Computed values

dangling bond of O3≡Si• type near the SiO2/Si0.5Ge0.5(001) interface (Si0.5Ge0.5 strained to Si), 3.6 Å into the amorphous SiO2 from interface 2, total charge 0, reaction: Si-H → bare Si + H on a nearby anion / r2SCAN (remark: one path at one site in one model; the same calculation in HSE06 missed its lab check) / forward barrier 3.71 eV / reverse barrier 1.14 eV / reaction energy (final less initial state) 2.57 eV
HfO2 (Pca21), Al on Hf's site next to a vacancy of O, charge 0, spin 1/2, on the O site with 4 Hf at a mean 2.18 Å, about C1 symmetry, nucleus: Hf with 6 O at 2.03 to 2.22 Å, 3.5 Å from the atom with the most spin / r²SCAN on HSE06 geometries (remark: the electron may be partly the host's own) / net spin on the atom (in its Voronoi cell) 0.210 electrons